Computed values

Formula & Symmetry & Case & Functional & Remark & Result \\
\hline
titanium monosilicide (TiSi) & No. 62 & freestanding 1.45-nm-thick (010)-oriented thin film, conduction along [001] at 300 K, 8 atomic planes thick & r²SCAN & not checked against measurements & ballistic Landauer conductance per width 4.54 G₀/nm; ballistic conductance per unit area 0.242 ×10¹⁵ S/m²; ballistic G/A as a fraction of the bulk value 1.04; CRTA conductivity divided by the bulk value at identical τ 0.626 \\
Mo diffusion along the Σ7 (21-30)[0001] symmetric tilt grain boundary in hcp Ru & - & - & r²SCAN & this method missed its lab check & relative stability of substitutional Mo (energy above the lowest-energy Mo state there) 0.00 eV; relative energy of the substitutional Mo–vacancy pair on Ru sites, referenced to the most stable Mo state there 1.23 eV; E(Mo interstitial or interstitialcy) − E(most stable Mo state there) 1.28 eV \\
gaseous BH3(NCMe) & - & name: (acetonitrile)trihydridoboron & binary-encounter-Bethe (BEB) theory on G0W0 levels//ωB97X-D3(BJ) & this method missed its lab check & peak electron-impact total ionization cross section (TICS) 9.78 Å² \\
Cl loss from adsorbed SiH$_{3}$Cl to give SiH$_{3}$* and Cl* on the Co/Si termination of CoSi(100) after preadsorption of 3.4 CO/nm² & - & periodic surface cell of 1.17 square nanometres & rev-vdW-DF2 & the barrier may be too high, as the path starts above the reactants' lowest state & d$_{TS}$(Si-Cl), breaking bond 2.63 angstrom; magnitude of the imaginary frequency at the transition state in the rigid-slab approximation 78 cm^-1; transition-state net Bader charge of the adsorbate -0.30 e; change in forward activation energy on including zero-point energy -0.02 eV \\
layered hexagonal (held flat) ZnO with Ca on 25% of the cation sites & - & clamped to the wurtzite phase's (0001) plane at 0% biaxial strain, one quasi-random Zn36Ca12O48 cell & r²SCAN+rVV10 & - & volume/cation 23.51 Å3; lattice constant ratio (c/a) 1.418; half the trace of the in-plane stress tensor (tensile positive) -11.5 GPa \\
the reaction SiI3N(CH3)2* → N(CH3)2* + SiI3* on Si-terminated Mo5Si3(110) & - & - & harmonic transition-state theory on RPBE//rev-vdW-DF2 & the path may rise further; only an estimate, as no saddle converged & log₁₀(k_−1/s⁻¹), reverse step, per site with θ = 1 for each reacting adsorbate, T = 300 °C 5.7; log10 of the fraction of gas-phase collisions with the surface that lead to reaction at 300 °C -10.2 \\
EtSH adsorbed on bare monoclinic ZrO2(001) & - & intact molecule, surface coverage 0.93 nm^-2 & r²SCAN+rVV10 & the surface is metastable, as it has a lower form; at best metastable, as a reacted form is lower in r2SCAN+rVV10 & deformation energy of the surface 0.16 eV; deformation energy of the adsorbate 0.05 eV; interaction energy (E$_{int}$) of the distorted fragments, adsorbate and surface -1.40 eV; E$_{c}$^nl contribution to E$_{ads}$ -0.29 eV \\
ZrO$_{2}$ in the tetragonal P42/nmc phase with 6.25% silicon and 6.25% cerium substitution on the cation sublattice & - & cell and ions relaxed to zero stress, single Zr$_{28}$Si$_{2}$Ce$_{2}$O$_{64}$ SQS cell & GGA-PBEsol & the same calculation in r2SCAN+rVV10 missed its lab check & ΔE relative to the polar Pca2_1 phase -90.9 meV per formula unit \\
the gas-phase oxygen transfer Pt(acac)2 + N2O → PtO(acac)2 + N2 & - & acac: acetylacetonate & ωB97X-D3(BJ) & - & ΔS of reaction at 1 bar and 298 K 7.5 J/(mol K); vibrational zero-point term in Δ$_{r}$H -9.2 kJ/mol \\
bare β-Ga2O3(010) & - & surface O atom (bonded to H and 2 Ga; 0.1 Å below the adsorbate-free surface's top heavy atom) beside reacted AsH3 (split into AsH2 (on Ga) and H (on O)), coverage 0.73 per nm² & HSE06 ΔSCF on r²SCAN+rVV10 geometries & its lab check passed, but had no case like this; the surface is metastable, as it has a lower form; other products may be lower & O 1s binding energy (referenced to the vacuum level of the adsorbate-free surface, calibrated to one measured line) 538.48 eV; binding energy offset of the oxygen 1s photoemission peak from the substrate's own peak 2.18 eV \\
alpha-Al2O3 & R-3c & C on Al's site next to Zn on Al's site, charge -1, spin 1/2, about C1 symmetry, nucleus: Al with 6 O at 1.75 to 2.06 Å, 3.1 Å from the atom with the most spin & PBEsol on HSE06 geometries & the isotropic part lacks core polarization & a$_{iso}$(²⁷Al) 30.3 MHz; ²⁷Al anisotropic hyperfine constant b (A∥ = a + 2b) 2.10 MHz \\
isolated GaN(0001) slab of 7 cation planes built from the P6_3mc wurtzite phase & - & p(2×2), +P face capped with 3 OH⁻ and −P face with 3 H⁺, 1 Y on Ga sites per 35 Å², dopants in the top cation layer of the −P face & PBEsol on r²SCAN+rVV10 geometries & not checked against measurements; sensitive to the arrangement of H & vacuum-level offset of the doped film minus that of the undoped film (positively polarized surface relative to negatively polarized surface) -0.33 eV \\